First-principles data

Formula & Space group & Theory & Result \\
\hline
Zr4AlC3 & P63/mmc, #194 & r²SCAN & theoretical density 5.81 g/cc; energy above the lowest-energy combination of other phases 17 meV atom⁻¹; cohesive energy per atom 7.04 eV/atom; DOS at the Fermi level 0.18 per eV per atom \\
Zn8TeSe7 & F-43m, #216 & HSE06 & theoretical density 5.23 g/cc; energy above the lowest-energy combination of other phases 13 meV atom⁻¹ \\
TaNiB & Cmcm, #63 & r²SCAN & theoretical density 12.63 g/cc; energy above the lowest-energy combination of other phases 31 meV atom⁻¹; cohesive energy per atom 6.91 eV/atom; DOS at the Fermi level 0.33 per eV per atom \\
Cs3Mo2O7Br & P63/mmc, #194 & r²SCAN & theoretical density 4.37 g/cc; energy above the lowest-energy combination of other phases -10 meV atom⁻¹; cohesive energy per atom 4.88 eV/atom \\
NbRuB & Pmma, #51 & r²SCAN & theoretical density 9.32 g/cc; energy above the lowest-energy combination of other phases 9 meV atom⁻¹; cohesive energy per atom 6.93 eV/atom; DOS at the Fermi level 0.52 per eV per atom \\
DySbO4 & P-1 & r²SCAN & theoretical density 7.71 g/cc; energy above the lowest-energy combination of other phases -81 meV atom⁻¹ \\
TiV2O4 & Imma, #74 & r²SCAN+U & theoretical density 4.59 g/cc; energy above the lowest-energy combination of other phases 56 meV atom⁻¹ \\
Y4Ni3Rh & Pmm2 & r²SCAN & theoretical density 6.45 g/cc; energy above the lowest-energy combination of other phases 9 meV atom⁻¹; cohesive energy per atom 4.97 eV/atom; DOS at the Fermi level 0.70 per eV per atom \\
CaSb4Te7 & P-3m1 & r²SCAN+rVV10 & theoretical density 5.98 g/cc; energy above the lowest-energy combination of other phases 21 meV atom⁻¹; cohesive energy per atom 2.98 eV/atom \\
ScWO4 & Cmmm, #65 & r²SCAN+U & theoretical density 6.93 g/cc; energy above the lowest-energy combination of other phases -14 meV atom⁻¹ \\
Pd2Te & Cmc21, #36 & r²SCAN & theoretical density 10.15 g/cc; energy above the lowest-energy combination of other phases 64 meV atom⁻¹; cohesive energy per atom 3.77 eV/atom; DOS at the Fermi level 0.49 per eV per atom \\
ZrSi2O6 & C2/c, #15 & r²SCAN & theoretical density 3.50 g/cc; energy above the lowest-energy combination of other phases 58 meV atom⁻¹; cohesive energy per atom 6.77 eV/atom \\
Na2SbAs4P & I-4, #82 & r²SCAN+rVV10 & theoretical density 3.96 g/cc; cohesive energy per atom 2.74 eV/atom \\
Sr3Bi2Te2S4 & R-3m, #166 & r²SCAN+rVV10 & theoretical density 5.45 g/cc; energy above the lowest-energy combination of other phases 12 meV atom⁻¹; cohesive energy per atom 4.07 eV/atom \\
C15 NbCo2 & Fd-3m, #227 & r²SCAN & theoretical density 8.99 g/cc; energy above the lowest-energy combination of other phases 15 meV atom⁻¹; cohesive energy per atom 5.36 eV/atom; DOS at the Fermi level 0.69 per eV per atom \\
Ti3Pt2Zn & P-3m1 & r²SCAN & theoretical density 10.59 g/cc; energy above the lowest-energy combination of other phases 20 meV atom⁻¹; cohesive energy per atom 5.26 eV/atom; DOS at the Fermi level 0.55 per eV per atom \\